Calculated properties

Q: What does PBE+rVV10L give for ordered Ba₀.₅Sr₀.₅Zr₀.₅Ti₀.₅O₃ [Pmmm] (remark: doubtful: it includes the strain energy of another functional's geometry)?
A: The excess enthalpy over a mechanical mixture of P4/mmm Ba₂ZrTiO₆ and P4/mmm Sr₂ZrTiO₆ is 2.754 meV per atom.